formula; system; theory; remark; ⁶⁷Zn quadrupole coupling C_Q (eQV_zz/h) [MHz]; EFG asymmetry parameter η
reduced-density amorphous InGaZnO4 (ρ = 5.24 g cm⁻³); "Zn atom (bonded to 4 O; 3.17 Å from the defect) at an O vacancy holding one H (charge -1; as H on metal; the missing O was bonded to 1 In, 1 Ga and 1 Zn; nearest metals In at 1.5 Å, Ga at 1.7 Å, Zn at 1.9 Å, Zn at 3.4 Å and Zn at 3.4 Å)"; r2SCAN; "such values missed their lab check; a learned potential made the glass; metals trap two of the electrons, and in HSE06 such forms are almost never as stable as charge +1"; -12.6; 0.88